Calculated properties

Within r²SCAN+rVV10, Lu4 Tc1 Te2 (#140) is found to have an average volume per atom of 27.2 Å^3/atom.